DFT results

monoclinic As5 Ga4 In2 N1 (space group Cm, no. 8) was studied in DFT (PBE), where its mass density equals 5.356 g cm⁻³, its ⟨d_NN⟩ equals 2.361 Å, its a equals 21.19 Å, its b-axis length equals 4.016 Å, its c equals 6.538 Å and its interaxial angle β in the conventional cell equals 90.34 °.
cubic Ni1 Ru3 Si8 (space group Pm-3m, no. 221) was studied in DFT (PBE), where its mass density equals 5.515 g cm⁻³, its ⟨d_NN⟩ equals 2.367 Å, its a equals 5.611 Å, its mean bond length at the Ni site for 8-fold coordination equals 2.335 Å and its mean bond length at the Ru site for 8-fold coordination equals 2.463 Å.
Within DFT (PBEsol), Hf3Ti5N4 (space group Amm2) is found to have a mass density of 8.722 g cm⁻³, a ⟨d_NN⟩ of 2.099 Å, an a of 6.185 Å, a b-axis length of 6.944 Å, a c of 7.365 Å and a mean bond length at the Hf site for 3-fold coordination of 2.187 Å.
monoclinic Mo1 S5 Se1 Te2 W3 (space group Pm, no. 6) was studied in r²SCAN+D3(BJ), where its mass density equals 7.775 g cm⁻³, its ⟨d_NN⟩ equals 2.461 Å, its a equals 5.641 Å, its b-axis length equals 3.276 Å, its c equals 13.21 Å and its interaxial angle β in the conventional cell equals 92.23 °.